Formula & Space group & System & Functional & Result \\
\hline
NiMn2(BO3)2 & P21212 & - & r²SCAN+U & lead of the best altermagnetic order over the best other 1.0 meV per magnetic atom \\
LiTl2FeCl6 & P-3m1 & - & r²SCAN+U+rVV10 & volume 23.9 Å³/atom \\
tetragonal BaBiO$_{2}$Cl & P4/mmm, no. 123 & - & r²SCAN+rVV10 & density 6.58 g/cm³; energy above competing phases 142 meV/atom; cohesive energy 4.52 eV/atom \\
rhombohedral Ca$_{2}$FeNbO$_{6}$ & R3, no. 146 & - & r²SCAN+U & largest atomic moment 3.97 μB; magnetisation 0.00 T; lead of parallel spins over the best other order -19 meV per magnetic atom \\
tetragonal LaMnNiGe$_{2}$ & I$\bar{4}$m2, no. 119 & - & r²SCAN & density 7.18 g/cm³; energy above competing phases 18 meV/atom; cohesive energy 4.58 eV/atom; states at Fermi level 0.36 per eV per atom \\
PdO(OH) & P21 & - & HSE06 & volume 8.8 Å³/atom \\
perovskite CdVO$_{3}$ & Pnma, no. 62 & double counting: following, kelvin: 600 & PBEsol+DMFT at 600 K, paramagnetic & paramagnet's gap by DMFT 0.0 eV; mass enhancement by DMFT 2.7; electronic heat capacity coefficient γ by DMFT, per formula unit 19.9 mJ/(mol K²); paramagnet's largest lasting local moment along one axis by DMFT 0.7 μB; largest instantaneous local moment along one axis by DMFT 1.58 μB \\
monoclinic Fe$_{3}$Ni$_{4}$As$_{4}$ & C2/m, no. 12 & - & r²SCAN & largest atomic moment 2.92 μB; magnetisation 0.00 T; size of the spin polarisation at Fermi level 0.0 %; lead of parallel spins over the best other order -58 meV per magnetic atom \\
orthorhombic WMoI$_{2}$Br$_{4}$ & Pmma, no. 51 & - & r²SCAN+U & computed band gap 2.39 eV \\
tetragonal CuFe$_{2}$O$_{2}$F$_{4}$ & P4$_{2}$/mnm, no. 136 & - & r²SCAN+rVV10 & largest atomic moment 3.83 μB; magnetisation 0.00 T; lead of parallel spins over the best other order -33 meV per magnetic atom \\
rhombohedral K$_{2}$PdPt$_{3}$O$_{6}$ & R$\bar{3}$m, no. 166 & - & r²SCAN+rVV10 & volume 16.8 Å³/atom \\
monoclinic BaPt(CN)$_{4}$ & C2/m, no. 12 & - & r²SCAN+rVV10 & density 3.09 g/cm³; energy above competing phases 199 meV/atom; cohesive energy 6.04 eV/atom \\
alpha-NaMnO2 & C2/m & element: Na & r²SCAN+U & mean binding energy of the Na 2.84 eV per atom; mean voltage for removing all the Na 2.84 V; swelling with the Na, against the emptied crystal 30.6 %; energy above rivals with all the Na removed 52 meV per atom; mean voltage of taking out all its Na 2.84 V \\
rhombohedral Fr$_{2}$KLaCl$_{6}$ & R$\bar{3}$, no. 148 & - & r²SCAN0 & computed least direct gap 7.46 eV; density 3.69 g/cm³; energy above competing phases 1 meV/atom \\
orthorhombic Cs$_{2}$PtO$_{2}$ & Immm, no. 71 & - & r²SCAN & density 7.97 g/cm³; energy above competing phases 96 meV/atom; cohesive energy 3.63 eV/atom \\
tetragonal Cs$_{2}$CuAuCl$_{6}$ & I4/mmm, no. 139 & - & HSE06 & net moment 0.00 μB/atom \\